Simulation summary

DFT-r2SCAN gives B replacing Si at the (112)[1-10] STGB in C11b WSi2 (solute on the most highly compressed Si site, 0.82 nm² of boundary per solute atom) (remark: not checked against measurements) a segregation energy from a substitutional site in bulk WSi2 (negative if bound) of -0.28 eV.

DFT-r2SCAN predicts that Cl in place of Si at the WSi2(110) (tetragonal) / TiN(111) (Ti-terminated) coincidence interface (1 solute per 0.71 nm², 4:9 surface unit cell match, twist angle 0.2°, TiN strain 1.2% and 0.4%) (remark: not checked against measurements; an idealized interface, with no sites tried inside the TiN) has a segregation energy from a substitutional site in bulk WSi2 (negative if bound) (most stable site) of -1.77 eV.